RPBE gives Ag5PS4Cl2 (Amm2) (remark: doubtful: it includes the strain energy of another functional's geometry) a heat of formation of -0.24 eV per atom.